Computed values

## Cu₂C₃S₃ in P-1, copper-site ruthenium (site 1 of 3), substituted fraction x = 1/8
HSE06 results
spin polarisation near the Fermi level: 60.56 %
net spin moment of the cell: 0.991 μB
largest spin moment on one atom: 1.211 μB